First-principles data

## Hf2ZrS5Te [No. 156], neutral H interstitial (H(i)), 36-atom cell, from the pure elements
PBE+D3(BJ) results
remark: doubtful
formation enthalpy: 0.59 eV

## HfTiSn2S8 [No. 12], neutral missing S atom (v(S)) (next to 2 Sn and 1 Ti), 24-atom cell, from the pure elements
DFT (PBE) results
formation enthalpy: 0.88 eV

## Sn2Si4C5Ge [P3m1], neutral C vacancy (site 2 of 5), 36-atom cell, from the pure elements
DFT (LDA) results
remark: doubtful: it includes the strain energy of another functional's geometry
formation enthalpy: 2.85 eV

## Bi4Sb2Te9, neutral antisite Bi on the Sb sublattice (Bi(Sb)) in a sheet, 30-atom cell, from the pure elements
DFT (PBEsol) results
formation enthalpy: -0.25 eV

## BeCd3Zn2S6 [No. 156], neutral antisite Zn on the Cd sublattice (Zn(Cd)) (site 2 of 3), 36-atom cell, from the pure elements
DFT (PBEsol) results
formation enthalpy: -0.55 eV

## HfZrN2 [No. 187], neutral N self-interstitial (N(i)), 36-atom cell, from the pure elements
DFT (PBE) results
formation enthalpy: 2.99 eV

## MoSi3C4 [No. 156], neutral C self-interstitial (C(i)), 32-atom cell, from the pure elements
MACE-MPA-0 (machine-learned potential) results
formation enthalpy: 2.30 eV

## rhombohedral KNbO3 [R3m], neutral Nb vacancy, 35-atom cell, from the pure elements
MACE-MPA-0 (machine-learned potential) results
remark: doubtful
formation enthalpy: 15.22 eV

## SnSi6Ge7 [No. 146], neutral antisite Sn on the Si sublattice (Sn(Si)) (site 1 of 2), 28-atom cell, from the pure elements
PET-OMat-S (machine-learned potential) results
formation enthalpy: 0.27 eV

## TiHf2NbO8 [No. 47], neutral missing O atom (v(O)) (next to 2 Hf and 1 Nb), 36-atom cell, from the pure elements
optB88-vdW results
remark: doubtful: it includes the strain energy of another functional's geometry
formation enthalpy: 6.75 eV

## GaAlN2 [No. 156], neutral Ga self-interstitial (Ga(i)), 48-atom cell, from the pure elements
DFT (LDA) results
remark: doubtful: it includes the strain energy of another functional's geometry
formation enthalpy: 7.63 eV

## Ga2AlN3 [No. 8], neutral Cu interstitial (Cu(i)), 36-atom cell, from the pure elements
MACE-MPA-0 (machine-learned potential) results
formation enthalpy: 4.35 eV

## Sr2SnS4 [Ama2], neutral Sr vacancy (8-fold site), 28-atom cell, from the pure elements
PET-OMat-S (machine-learned potential) results
formation enthalpy: 6.90 eV

## Sn3Si5 [P-43m], neutral Si vacancy (next to 1 Si and 3 Sn), 32-atom cell, Sn-rich
r2SCAN+rVV10 results
remark: doubtful: it includes the strain energy of another functional's geometry
formation enthalpy: 2.40 eV

## CdInGaSe4 [No. 82], neutral antisite In on the Cd sublattice (In(Cd)), 35-atom cell, from the pure elements
DFT (PBE) results
remark: doubtful
formation enthalpy: 0.84 eV

## Si3Ge3N8 [No. 146], neutral H interstitial (H(i)), 28-atom cell, from the pure elements
MACE-MPA-0 (machine-learned potential) results
formation enthalpy: -0.08 eV

## zinc-blende GaSb [No. 216], neutral missing Ga atom (v(Ga)), 32-atom cell, Sb-rich
DFT (r2SCAN) results
remark: doubtful: it includes the strain energy of another functional's geometry
formation enthalpy: 1.85 eV

## HfZrN [Pmn21], neutral Zr vacancy, 24-atom cell, from the pure elements
PET-OMAD-S (machine-learned potential) results
formation enthalpy: 3.50 eV

## Hf3TiSe8, neutral Se-on-Hf antisite in a sheet, 36-atom cell, from the pure elements
DFT (PBE) results
formation enthalpy: 4.75 eV

## MoRuP [No. 157], neutral H interstitial (H(i)), 27-atom cell, from the pure elements
DFT (PBE) results
formation enthalpy: 0.62 eV

## SnSiGe2 [No. 122], neutral antisite Ge on the Sn sublattice (Ge(Sn)), under -3% of biaxial strain in the (001) plane, 32-atom cell, from the pure elements
DFT (PBEsol) results
formation enthalpy: -0.09 eV

## NbAs2 [No. 139], neutral missing Nb atom (v(Nb)), 27-atom cell, Nb-rich
PET-MAD-S 1.6 (machine-learned potential) results
remark: doubtful: it includes the strain energy of another functional's geometry
formation enthalpy: 2.20 eV

## MgCdHgSe3 [No. 156], neutral missing Mg atom (v(Mg)), 24-atom cell, from the pure elements
DFT (r2SCAN) results
formation enthalpy: 5.11 eV

## VTaSe4 [No. 187], neutral missing vanadium atom (Va(V)), 24-atom cell, from the pure elements
PET-OMat-S (machine-learned potential) results
remark: doubtful: it includes the strain energy of another functional's geometry
formation enthalpy: 3.80 eV